DFT results

4H-SiC (space group #186), Li substitutional on C, polytype 4H, site C(k), defect charge +3, Li off-site after relaxation, similar to interstitial + adjacent vacancy
functional: HSE
remark: from a small supercell, whose images affect the defect strongly
interatomic distance between Li and the 7th nearest of the silicon atoms neighboring it or its starting position: 3.68 Å
longitudinal spring constant between lithium and its 7th nearest silicon atom among the neighbors of its relaxed and initial positions: -0.1 eV/Å²